DFT results

crystal, symmetry, system, theory, remark, result
SiI2CH2CHCH2 adsorbed on Si-terminated IrSi(011) (axes b < a < c), -, -, rev-vdW-DF2, "this method missed its lab check; some starts fell apart, so it may be short-lived", formation energy w.r.t. CH₄(g) + SiH₄(g) + HI(g) + H₂(g) -1.19 eV
aqueous-phase Ti(OH)₂F-OTi(OH)₃, -, "reactant state, dash marks the bond to be attacked", B3LYP-D4/C-PCM, -, d(Ti–O) for the bond to the leaving group 1.784 Å
gas-phase ligand-exchange reaction SiH₂Cl₂ + SiH₃N(CH₃)₂ → SiHCl₂N(CH₃)₂ + SiH₄, -, -, ωB97M-V//ωB97X-D3(BJ), not checked against measurements, ΔH_rxn at 298 K -33.7 kJ mol⁻¹; ΔGr at 1 bar and 100 °C -26.0 kJ mol⁻¹; ΔGr at 1 bar and 200 °C -23.5 kJ mol⁻¹; ΔGr at 1 bar and 300 °C -21.0 kJ mol⁻¹; ΔGr at 1 bar and 400 °C -18.4 kJ mol⁻¹
gas-phase dissociation Hf(NH2)2(NMe2)⁺ → Hf(NH2)2 + NMe2⁺, -, -, ωB97M-V//ωB97X-D3(BJ), "not checked against measurements; the spin-orbit correction may lower a closed shell slightly too much; a ground state's spin is unsure; the ion is taken intact, though it has a lower isomer", dissociation energy at 0 K 6.95 eV
the reaction CH2C(O)CHC(C)O* → CH2C(O)CHCC* + O* on Ru(10-11), -, -, harmonic transition-state theory on r2SCAN+rVV10//rev-vdW-DF2, the same calculation in rev-vdW-DF2 missed its lab check on barriers, "log10 of the forward rate coefficient in s⁻¹ at 200 °C 2.4; log10 of the forward rate coefficient in s⁻¹ at 300 °C 4.4; log10 of the forward rate coefficient in s⁻¹ at 400 °C 5.8; log10 of the reverse rate constant in s⁻¹ at 300 °C, per site at unit coverages -3.1"
clean W(110) surface, -, "diethyl disulfide adsorbed, 1.13 nm² surface unit cell", r2SCAN+rVV10, "a lower, reacted state exists", "adsorption-induced change in cell dipole moment, positive with the positive end outward 0.43 e Å; adsorption-induced work function change -0.68 eV; shift in the adsorption energy due to zero-point vibrations -0.05 eV; harmonic entropy change of adsorption, ΔS_ads(250 °C, 1 bar) -184 J/(mol K)"
Nb6 Zn7, R3̄m, structure optimized with r2SCAN, LAK, -, average carrier speed at the Fermi level 3.65 ×10⁵ m/s
polar orthorhombic (Pca21) ZrO2 with Ga on 6.25% of the cation sites and compensating vacancies on 1.56% of the O sites, -, "(111) film at -1% biaxial strain, one quasi-random Zr30Ga2O63 cell", r2SCAN+rVV10, not checked against measurements; the polar phase is strongly distorted, "average low-frequency dielectric constant at constant strain 32.1; out-of-plane static dielectric constant at fixed strain 31.3; mean optical dielectric constant 4.97; κ along the long axis a (static, fixed strain) 20.5; ε22(0), electronic plus ionic, at fixed strain 30.7; polar-axis (c) static dielectric constant, strain-clamped 45.0"
bare monoclinic ZrO2(-111), -, "Si atom (bonded to 3 C and Cl) of intact adsorbed SiMe3Cl, coverage 0.75 per nm²", r2SCAN ΔSCF on r2SCAN+rVV10 geometries, "its lab check passed, but had no case like this; at best metastable, as a reacted form is lower", "Si 2p3/2 core-level binding energy (CLBE, from the surface's pre-adsorption vacuum level, aligned to one measured peak) 106.77 eV"
gas-phase dissociative electron attachment e⁻ + dmbd → CH3C(CH2)CCH2⁻ + CH3, -, "parent molecule: 2,3-dimethyl-1,3-butadiene", CCSD(T)//ωB97X-D3(BJ), not checked against measurements, 0 K thermochemical limit for the reaction 3.10 eV
amorphous In-Ga-Zn-O (In:Ga:Zn = 3:1:2), -, "O atom (bonded to 4 In at 2.14 to 2.31 Å), melt-quench model no. 1, without defects", HSE06 on r2SCAN geometries, "such values missed their lab check; a learned potential made the glass; the sign means little, as η is near 1", NQCC C_Q for ¹⁷O 2.53 MHz
gaseous GeMe3(CH2tBu), -, name: trimethyl(neopentyl)germane, ωB97M-V without VV10//ωB97X-D3(BJ), -, permanent electric dipole moment 0.12 D
CH₃NCH₂(ads) → CH₃NCH(ads) + H(ads) on Al-terminated γ-TiAl(110), -, -, harmonic transition-state theory on optB88-vdW//rev-vdW-DF2, the same calculation in rev-vdW-DF2 missed its lab check on barriers, "log10 of the forward rate coefficient in s⁻¹ at 200 °C 10.6; log10 of the forward rate coefficient in s⁻¹ at 300 °C 11.1; log10 of the forward rate coefficient in s⁻¹ at 400 °C 11.4; log10 of the reverse rate constant in s⁻¹ at 300 °C, per site at unit coverages 5.8; log10 of the reaction probability per incident gas molecule at 300 °C 0.0"
Co(SiF₃)(CO)₄(s), -, "molecular crystal, space group Cmce, 4 formula units per primitive cell", r2SCAN-D4//rev-vdW-DF2, "the same calculation in rev-vdW-DF2 missed its lab check on differences between like compounds; melting and decomposition are ignored; this method overstates metal-organics' vapor pressures, on average over tenfold", "log10 VP (Pa, -75 °C) -1.4; log10 VP (Pa, -25 °C) 1.9; log10 VP (Pa, 25 °C) 4.2; T_sub(P_vap = 1 Torr) 251 K"
"t-Hf₀.₅Zr₀.₅O₂ (001) slab in vacuum (P42/nmc, 7 cation layers)", -, "hkl relative to a 3.6 Å × 3.6 Å × 5.2 Å cell, alternating Hf and Zr cation planes, unpassivated", LDA on r2SCAN+rVV10 geometries, not checked against measurements, γ_surf (mean of both faces) 1.70 J m-2; relative energy ΔE referenced to monoclinic P21/c bulk 473.0 meV per cation; parent bulk phase energy with the monoclinic (P21/c) bulk set to zero 84.5 meV per cation; absolute electrostatic potential energy difference between the vacuum regions on either side of the slab 0.01 eV
amorphous InGaZnO4 of low density (4.75 g/cm³), -, "O atom (bonded to 2 In and 1 Zn; 2.98 Å from the defect) at an O vacancy holding one H (charge -1; as H on metal; the missing O was bonded to 2 In, 1 Ga and 1 Zn; nearest metals Zn at 2.1 Å, Ga at 2.2 Å, In at 2.6 Å, Ga at 3.2 Å and In at 3.2 Å)", LAK on r2SCAN geometries, "such values missed their lab check; a learned potential made the glass; it may ionize in a larger cell; metals trap two of the electrons, and in HSE06 such forms are almost never as stable as charge +1; includes a lasting rearrangement of the glass", NQCC C_Q for ¹⁷O 5.43 MHz
zinc blende Al0.75Sc0.25N with Zr on 12.5% of the cation sites and compensating vacancies on 4.17% of the cation sites, -, "stress-free, one quasi-random Al28Sc12Zr6N48 cell", r2SCAN+rVV10, not checked against measurements, a-axis length 4.584 Å
amorphous In-Ga-Zn-O (In:Ga:Zn = 2:3:1), -, "In atom (bonded to 5 O and 1 H; to 6 O without the defect; 1.92 Å from the defect) at an O vacancy holding one H (charge +1; as H on metal; the missing O was bonded to 2 In, 1 Ga and 1 Zn; nearest metals Ga at 1.8 Å, In at 2.1 Å, Zn at 2.5 Å, In at 2.5 Å and In at 3.6 Å)", r2SCAN meta-GGA, "such values missed their lab check, which had only other elements; a learned potential made the glass; the sign means little, as η is near 1", ¹¹⁵In NQCC (C_Q) 172 MHz; asymmetry parameter η of the electric field gradient tensor 0.96
amorphous In-Ga-Zn-O (In:Ga:Zn = 1:3:2), -, "O atom (bonded to 1 In, 1 Ga and 1 Zn; 2.86 Å from the defect) at interstitial H (charge +1; as a hydroxyl; nearest metals Zn at 2.4 Å, Zn at 2.5 Å, In at 2.6 Å, Ga at 2.6 Å and In at 2.7 Å)", r2SCAN meta-GGA, "not checked against measurements; a learned potential made the glass; without the cell's charged background, about 0.2 eV higher per unit of positive charge; with the core hole its sign may differ", "O 1s binding energy shift in the initial-state approximation, relative to the O mean in the pristine film -0.49 eV; O 1s binding energy shift in the initial-state approximation, relative to the same atom without the defect 0.00 eV"
dissociative electron attachment to gas-phase BClI yielding BI⁻ + Cl, -, -, r2SCAN-D4//ωB97X-D3(BJ), not checked against measurements, 0 K thermochemical limit for the reaction 3.31 eV
MoOBr on Si-terminated Mo₃Si(110), -, -, detailed balance with unit sticking on optB88-vdW//rev-vdW-DF2, the same calculation in rev-vdW-DF2 missed its lab check on binding energies, log10 k_des(200 °C) in s⁻¹ -35.5; log10 k_des(300 °C) in s⁻¹ -26.1; log10 k_des(400 °C) in s⁻¹ -19.5
"tricarbonyl(2,3-dimethylbutadiene)ruthenium adsorbed on diamond(100)-(2×1), with one H on each dimer atom", -, "coverage 0.99 per nm², intact", r2SCAN+rVV10, -, "Q_Bader(adsorbate), net -0.03 e; vacuum-level change caused by the adsorbate 0.06 eV"
pristine p(2×2)-reconstructed Si(100) with buckled dimers, -, "C atom (in C4H10N; bonded to 3 H and C; one of 2 alike) of reacted SiH3(NEt2) (split into SiH3 (on Si) and C4H10N (on Si)), 0.85 nm⁻² coverage", r2SCAN ΔSCF on r2SCAN+rVV10 geometries, not checked against measurements; other products may be lower, core-level C 1s binding-energy shift (relative to C bonded to 3 H and C in gaseous SiH3(NEt2)) -0.86 eV; initial-state part of the C 1s shift (relative to C bonded to 3 H and C in gaseous SiH3(NEt2)) 0.61 eV; final-state (screening) part of the C 1s shift (relative to C bonded to 3 H and C in gaseous SiH3(NEt2)) -1.47 eV
"dried amorphous SiO₂ substrate with exposed, strained silicon sites and 1.4 × 10¹⁴ free OH groups per cm²", -, "surface Si atom (bonded to 3 O, and to C of the adsorbate; 1.4 Å below the adsorbate-free surface's top heavy atom) beside reacted AlEt3 (split into C4H10Al (on O) and C2H5 (on Si)), 0.69 nm⁻² coverage", HSE06 ΔSCF on r2SCAN+rVV10 geometries, "its lab check passed, but had no case like this; one small patch, and a learned potential made the glass; the surface is metastable, as it has a lower form; other products may be lower", "Si 2p3/2 core-level binding energy (CLBE, from the surface's pre-adsorption vacuum level, aligned to one measured peak) 108.23 eV; Si 2p3/2 chemical shift referenced to the substrate's own Si 2p3/2 line -0.62 eV"